{"formula": "tetragonal MnRh2Sb", "xc": "PBEsol", "calculated band gap [eV]": 0.00}
{"formula": "cubic O6Sr2TaZr", "sg": "Fm-3m", "xc": "r²SCAN+D3(BJ)-ATM", "calculated band gap [eV]": 0.00}